Computed values

Compound  Theory  Remark  Result
SiGe covered by Ti0.6Al0.4O1.8  dielectric-dependent PBE0  a learned potential made the glass; this method failed its lab check  theoretical insulator gap 5.346 eV
dinickel boride (110) grown on Sr2PdO3(001)  r²SCAN+rVV10  -  shortest distance across 1.93 Å; interface dipole 2.40 eV
AlB2-type yttrium disilicide (10-10) grown on BaB2Se6(001)  r²SCAN+rVV10  this method failed a lab check: work of separation  work of separation 0.29 J/m²
dirhodium phosphide (110) grown on AlGaN2(100) [wurtzite (11-20)]  r²SCAN+rVV10  -  shortest distance across 2.11 Å; interface dipole 0.35 eV
interface between crystalline WZrN2 and alumina, with 2 O/nm² at the interface  r2SCAN  a learned potential made the glass; this method failed its lab check  effective work function 4.945 eV
largely disordered Sc3Ti on amorphous ZrO2 with 4.5 O/nm² between them  r²SCAN with HSE06 band edges  a learned potential made the glass; doubtful  hole barrier 4.368 eV
Sr3Ti2O7(001) grown on zinc orthostannate (001) [spinel (100)]  r²SCAN+rVV10  -  work of separation 1.43 J/m²; shortest distance across 1.94 Å; interface dipole -2.12 eV
nickel monoaluminide (110)/yttrium disilicate (111) interface  r²SCAN+rVV10  this method failed its lab check  work of separation 1.07 J/m²; work of adhesion (at most twice the metal's surface energy) 1.07 J/m²; contact angle 118 degrees
tungsten carbide (10-10) grown on SiC2N4(100)  r²SCAN+rVV10  -  shortest distance across 1.45 Å; interface dipole -2.28 eV
zirconium monosilicide (010) on a rhombohedral gallium oxide (10-11) substrate  r²SCAN+rVV10 with HSE06 band edges  this method failed a lab check: a barrier's change between two metals on one substrate  electron barrier 0.35 eV; hole barrier 4.28 eV
Ge0.96875Sn0.03125/Al0.375Ga0.625P0.5Sb0.5 interface grown on GaAs(110)  HSE06 + SOC  -  hole barrier from the first layer into the second 0.475 eV; theoretical first layer's gap 0.579 eV; theoretical second layer's gap 1.083 eV
P63/mmc NiSb(10-11) on Pnma LaAsTe(001)  r²SCAN+rVV10  -  shortest distance across 2.52 Å; interface dipole 0.57 eV